DFT results

ordered Li₃As₀.₅Sb₀.₅ (P6̄m2, hexagonal), (112̄0)-oriented surface, thickness t = 11.2 Å
functional: PBEsol
E_surf: 0.62 J/m^2